Computed values

Zr3Ge (space group Pm-3n), on the lattice of Nb3Ge
functional: DFT (PBEsol)
density of states within about 0.2 eV of the Fermi energy: 1.181 states/eV per atom
G_Hill: 70.55 GPa
VRH-averaged elastic modulus E: 191.4 GPa
single-crystal elastic constant C11: 378.9 GPa
single-crystal elastic constant C12: 143.9 GPa
single-crystal elastic constant C44: 49.49 GPa

CrRu3 (space group Pm-3m)
functional: LAK
density of states within about 0.2 eV of the Fermi energy: 1.042 states/eV per atom
mean Fermi speed: 4.443 10⁵ m/s

ScZr5 (space group Cm), at 1 GPa
functional: DFT-LDA
remark: doubtful: the average over energy may be far from the value at the Fermi level itself, and can even change the other way
density of states within about 0.2 eV of the Fermi energy: 0.778 states/eV per atom

CoMnO2F2 (space group Cmmm)
functional: r2SCAN+rVV10
remark: not the ground state; doubtful
density of states within about 0.2 eV of the Fermi energy: 0.288 states/eV per atom
spin polarisation of the electronic states near the Fermi level: 11.61 %

MgPd4Pt4 (space group I4/mmm), on the lattice of MgPd4Au4
functional: vdW-DF2
density of states within about 0.2 eV of the Fermi energy: 1.285 states/eV per atom

FeCoSi (space group P3m1)
functional: HSE06 hybrid DFT
density of states within about 0.2 eV of the Fermi energy: 0.223 states/eV per atom
spin polarisation of the electronic states near the Fermi level: 23.88 %
maximum site-projected spin moment: 3.031 μ_B

TaOsAgO6 (space group P312)
functional: r2SCAN+rVV10
density of states within about 0.2 eV of the Fermi energy: 0.243 states/eV per atom
spin polarisation of the electronic states near the Fermi level: 99.81 %
maximum site-projected spin moment: 1.597 μ_B

Be2Hf (space group P6/mmm)
functional: HSE12s
density of states within about 0.2 eV of the Fermi energy: 0.411 states/eV per atom
mean Fermi speed: 6.615 10⁵ m/s